DFT results

1. m-ZrO$_2$ ($\bar{1}$01) slab in vacuum (P21/c, 8 cation layers), uncovered surfaces, 1×2 periodic cell: r2SCAN+rVV10 (remark: this method missed its lab check) (d_1,2 − d$_{bulk}$)/d$_{bulk}$ for cation planes numbered from the surface (mean over both sides of the slab) -12.3 %, (d_2,3 − d$_{bulk}$)/d$_{bulk}$ for cation planes numbered from the surface (mean over both sides of the slab) -5.8 %, (d_3,4 − d$_{bulk}$)/d$_{bulk}$ for cation planes numbered from the surface (mean over both sides of the slab) 1.3 %, (d_4,5 − d$_{bulk}$)/d$_{bulk}$ for cation planes numbered from the surface (mean over both sides of the slab) -3.5 %
2. free-standing (101) slab of polar orthorhombic (Pca21) Hf$_{0.5}$Zr$_{0.5}$O$_2$ with 12 cation layers, polar axis: c, ordering: alternate Hf/Zr planes, supercell: 1×2, O²⁻ transferred from negative to positive face: 1 per 74 Å²: r2SCAN+rVV10 (remark: not checked against measurements) expansion (+) or contraction (−) of the 1–2 cation layer spacing relative to bulk (numbering starts at the face the polarization points toward) -19.6 %, expansion (+) or contraction (−) of the 2–3 cation layer spacing relative to bulk (numbering starts at the face the polarization points toward) 8.8 %, expansion (+) or contraction (−) of the 3–4 cation layer spacing relative to bulk (numbering starts at the face the polarization points toward) -1.2 %, expansion (+) or contraction (−) of the 4–5 cation layer spacing relative to bulk (numbering starts at the face the polarization points toward) -0.4 %, expansion (+) or contraction (−) of the 5–6 cation layer spacing relative to bulk (numbering starts at the face the polarization points toward) -0.2 %, expansion (+) or contraction (−) of the 6–7 cation layer spacing relative to bulk (numbering starts at the face the polarization points toward) 0.0 %
3. m-HfO$_2$ (010) slab in vacuum (P21/c, 4 cation layers), clean surface: r2SCAN+rVV10 (remark: this method missed its lab check; it may have no barrier to the lower form; only metastable) (d_1,2 − d$_{bulk}$)/d$_{bulk}$ for cation planes numbered from the surface (mean over both sides of the slab) -0.2 %, (d_2,3 − d$_{bulk}$)/d$_{bulk}$ for cation planes numbered from the surface (mean over both sides of the slab) 0.9 %